Computed values

Compound  Case  Functional  Remark  Position of the band's lowest-lying mode in the harmonic approximation [cm-1]  Harmonic frequency ω of the band's highest-frequency mode [cm-1]
a-SiO2 surface at a coverage of 4.1 OH/nm²  band of the rock of CH3 bonded to Si (the highest in wavenumber of 3 such; 2 modes per cell) at the reacting site after the step O-H* + SiMe3(OMe) → O-SiMe2(OMe)* + CH4, 1.5 nm² per periodic cell  r²SCAN+rVV10  such values missed their lab check in r2SCAN+rVV10; one small patch, and a learned potential made the glass; the product may have lower forms  853  867